When Ga3Ir3Ti2HfMg3 (#44) is calculated with rev-vdW-DF2 (remark: doubtful), the electron effective mass m* is 2.14 m₀. We ran PBEsol on Cd2Pb3S3Te2 (#160) and found that its electron effective mass m* is 0.21 m₀.